| Formula | Symmetry | Theory | Remark | Result |
|---|---|---|---|---|
| orthorhombic HfGeO₄ | Pmmm, No. 47 | MN15-L | - | hole effective mass mh* harmonically averaged over directions 1.924 m_e |
| triclinic ordered K₀.₅Rb₀.₅IBr₀.₅Cl₀.₅ | P1, No. 1 | PBEsol | doubtful | hole effective mass mh* harmonically averaged over directions 2.096 m_e |
| orthorhombic Al₆NP₅ | Pmm2, No. 25 | LDA | - | hole effective mass mh* harmonically averaged over directions 0.415 m_e |
| tetragonal Ba₂In₂O₅ | P4/mmm, No. 123 | PBEsol | doubtful: the gap is so narrow that the bands may be inverted | hole effective mass mh* harmonically averaged over directions 0.831 m_e |
| orthorhombic Zn₂Al₂O₅ | Ima2, No. 46 | HSE06 | doubtful | hole effective mass mh* harmonically averaged over directions 1.859 m_e |
| orthorhombic MgCaZn₃Te₅ | Imm2, No. 44 | PBEsol | - | hole effective mass mh* harmonically averaged over directions 0.684 m_e |
| Hg2Zn3CdSe6 | P1 | PBEsol | doubtful: the gap is so narrow that the bands may be inverted | hole effective mass mh* harmonically averaged over directions 0.073 m_e |
| triclinic TlInH₂S₂ | P-1, No. 2 | rVV10 | - | hole effective mass mh* harmonically averaged over directions 1.779 m_e; isotropic shear modulus μ (Hill approximation) 5.52 GPa; Young's modulus E in the Hill approximation 14.52 GPa; highest phonon frequency at q = 0 for the cell used in the calculation 4248 cm-1; alloy formation enthalpy from the P-1 parent compounds InHS and TlHS -22.37 meV/atom; isotropic Poisson ratio (VRH) 0.314 |
| tetragonal CsMg₄P₃ | P4/mmm, No. 123 | LDA | - | hole effective mass mh* harmonically averaged over directions 0.650 m_e |
| orthorhombic Al₂S₂Se | Imm2, No. 44 | rSCAN | - | hole effective mass mh* harmonically averaged over directions 0.816 m_e |
| triclinic BaAl₂SiSe₆ | P1, No. 1 | r2SCAN+D3(BJ)-ATM | doubtful | hole effective mass mh* harmonically averaged over directions 1.090 m_e |
| trigonal Ba₃CaFe₂O₉ | P-3m1, No. 164 | PBEsol | not the ground state; doubtful: the gap is so narrow that the bands may be inverted | hole effective mass mh* harmonically averaged over directions 1.409 m_e |
| cubic NaBaSrO₆I | F-43m, No. 216 | r²SCAN | doubtful | hole effective mass mh* harmonically averaged over directions 1.669 m_e |
| orthorhombic MgSiAs₂ | Pna2₁, No. 33 | optB88-vdW | - | hole effective mass mh* harmonically averaged over directions 0.272 m_e |
| monoclinic CaGa₂Se₂Te₂ | C2, No. 5 | LDA | - | hole effective mass mh* harmonically averaged over directions 1.021 m_e |
| triclinic ordered ZnSn₀.₅Si₀.₅AsP | P1, No. 1 | r²SCAN | - | hole effective mass mh* harmonically averaged over directions 0.207 m_e; highest phonon frequency at q = 0 for the cell used in the calculation 451.1 cm-1; alloy formation enthalpy from the I-4 parent compounds Zn₂SnSiAs₄ and Zn₂SnSiP₄ 3.048 meV/atom |
| monoclinic Sr₂InSbO₆ | C2/m, No. 12 | optB88-vdW | doubtful | hole effective mass mh* harmonically averaged over directions 2.041 m_e |
| tetragonal KLi₂VSe₄ | I-42m, No. 121 | PBEsol | - | hole effective mass mh* harmonically averaged over directions 0.666 m_e; isotropic shear modulus μ (Hill approximation) 9.16 GPa; Young's modulus E in the Hill approximation 24.44 GPa; elastic constant C11 46.68 GPa; elastic constant C12 23.24 GPa; elastic constant C13 16.92 GPa |
| rhombohedral ordered Mg₀.₂Cd₀.₂Zn₀.₆O | R3m, No. 160 | r²SCAN | - | hole effective mass mh* harmonically averaged over directions 0.686 m_e |
| orthorhombic Sn₂PbSiO₈ | Cmmm, No. 65 | r2SCAN+rVV10 | - | hole effective mass mh* harmonically averaged over directions 1.672 m_e |
| monoclinic ordered Cs₀.₅Na₀.₅InBr₂ | P2/m, No. 10 | PBEsol | - | hole effective mass mh* harmonically averaged over directions 0.884 m_e; isotropic shear modulus μ (Hill approximation) 6.23 GPa; Young's modulus E in the Hill approximation 16.71 GPa; isotropic Poisson ratio (VRH) 0.342; longitudinal wave speed cL in a polycrystal 2.521 km s⁻¹ |
| tetragonal Ga₂Al₄P₃Sb₃ | P-4m2, No. 115 | r²SCAN | - | hole effective mass mh* harmonically averaged over directions 0.222 m_e |
| monoclinic SrGeV₂O₈ | C2/m, No. 12 | PBEsol | - | hole effective mass mh* harmonically averaged over directions 1.827 m_e; isotropic shear modulus μ (Hill approximation) 37.58 GPa; Young's modulus E in the Hill approximation 94.02 GPa; isotropic Poisson ratio (VRH) 0.251; longitudinal wave speed cL in a polycrystal 5.361 km s⁻¹ |
| VOCl2Br | C2/m | rVV10 | doubtful | hole effective mass mh* harmonically averaged over directions 1.229 m_e |